Compound & Symmetry & System & Functional & Remark & Result & lab value \\
\hline
CCl6Ga4O & R3m & - & DFT-HSE06 & - & calculated lowest direct bandgap 3.666 eV & - \\
PbCd2SSe2 & Imm2 & - & TPSS & - & calculated lowest direct bandgap 1.260 eV & - \\
C10H6Cl2N2S2 & P-1 & - & DD-r²SCANH & - & calculated lowest direct bandgap 4.519 eV & - \\
stannite copper cadmium tin sulfide & - & +0.5% uniaxial strain along [100] & DFT-r2SCAN & - & calculated lowest direct bandgap 0.307 eV & unstrained Cu2CdSnS4 (tetragonal, I-42m): band gap = 1.39 eV \\
HfKO6TiY & F-43m & at 2 GPa & vdW-DF & - & calculated lowest direct bandgap 2.313 eV & - \\
HgSe7TeZn7 & P3m1 & -1% uniaxial strain along [0001] & DFT-r2SCAN & - & calculated lowest direct bandgap 0.728 eV & - \\
Ru4Si3Ge & R3 & -2.4% uniaxial strain along [1-100] & DFT-PBEsol & doubtful: the gap is so narrow that the bands may be crossed or inverted & calculated lowest direct bandgap 0.258 eV & - \\
Ca6LiN3Na2Se3 & C2/m & - & PBEsol+D3 & - & calculated lowest direct bandgap 0.796 eV & - \\
AuCuI6K2 & I4/mmm & - & DFT-HSE06 & - & calculated lowest direct bandgap 1.398 eV & - \\
Mg2O6TiZr & R3 & -2.4% biaxial strain in the (11-20) plane & DFT-HSE06 & - & calculated lowest direct bandgap 5.299 eV & - \\
C14H10N4O4 & P-1 & - & HISS & - & calculated lowest direct bandgap 5.043 eV & - \\
MgCd2HgS4 & I-42m & - & DFT-HSE06 & - & calculated lowest direct bandgap 2.222 eV; median energy of optical transitions 7.030 eV & - \\